Computed values

PBE+D3(BJ) run on NbPt₃SSe₇ in Pm finished: density of states within about 0.4 eV of the Fermi level = 0.357 states/eV per atom
PET-OMat-S+D3(BJ) (machine-learned potential) run on Bi₂TeSe in P3m1, +2% (0001) biaxial strain, out-of-plane dimension fixed finished: energy relative to the unstrained cell = 7.669 meV/atom, mean in-plane stress, positive in tension = 1.835 GPa
DFT-PBEsol run on CoPd in R-3m, at 1.5 GPa finished: change in volume = -0.687 %
DFT (LDA) run on In₃I₂Br in P6̄m2 finished: hole mass (harmonic mean over directions) = 0.154 m_e, shear modulus (Hill average) = 4.98 GPa, Young's modulus (Hill average) = 13.81 GPa, elastic constant C11 = 20.61 GPa, elastic constant C12 = 17.72 GPa
PBE+D3 run on AlSb in F4̄3m, +1% strain along the [111] axis, no transverse cell relaxation finished: hole mass (harmonic mean over directions) = 0.172 m_e [experiment: unstrained AlSb (zincblende, F-43m): hole mass 0.4 m_e (300 K)]
PET-OMat-S (machine-learned potential) run on CoCu in P-6m2 finished: lowest optical phonon at the zone centre (negative if imaginary) = 110.9 cm⁻¹
PET-MAD-S 1.6 (machine-learned potential) run on ScTi3C4 in Cmmm finished: volume = 11 Å³ per atom
SCAN run on RuGe in F4̄3m (remark: doubtful: it includes the strain energy of another functional's geometry) finished: energy of formation = 0.4 eV per atom
SevenNet-l3i5+D3(BJ) (machine-learned potential) run on CdHg₂Zn₃O₆ in Cm (remark: without LO-TO splitting) finished: top optical phonon = 531 cm⁻¹
DFT-PBE run on Fe₂Co₃Ni in P3m1, +3% (112̄0) biaxial strain, out-of-plane dimension fixed finished: net moment = 1.8 μB per atom
DFT-PBE run on Zr₂S₂SeTe, nanosheet (remark: doubtful: the gap is so narrow that the bands may be crossed or inverted) finished: theoretical band gap = 0.0 eV
DFT (LDA) run on arsenopyrite FeAsS, -1% (100) biaxial strain (remark: doubtful: the k-points may have missed a band edge, or a crossing of bands) finished: hole mass (harmonic mean over directions) = 2.247 m_e